Within r2SCAN+SOC, Hf-site Zr in Hf1 Pd4 Sc3 (space group R-3m) (1 in every 4 substituted) is found to have a substitution energy of 0.10 eV.